Simulation summary

We ran DFT (r2SCAN) on an extra Al atom in amorphous Cu50Zr50 (relaxed from the largest voids, mean over sites) (remark: a learned potential made the glass) and found that its Al magnetic moment at the energy minimum is 0.0 Bohr magnetons and its d_min(Al–X) at rest, X = any neighbouring atom is 2.44 angstrom.